Within RPBE ΔSCF on r2SCAN+rVV10 geometries, a surface Ru atom (bonded to H, 6 Al and 4 Ru; 0.1 Å above the adsorbate-free surface's top heavy atom) beside reacted SiH2(NMe2)2 (split into C4H12N2Si (on Al and Ru) and 2 × H (on Ru)) on RuAl(110) (clean surface) (coverage 1.00 per nm²) (remark: its lab check passed, but had no case like this; other products may be lower) is found to have a ruthenium 3d5/2 core-electron binding energy shift (ΔCEBE) from the same level in the substrate of -0.07 eV.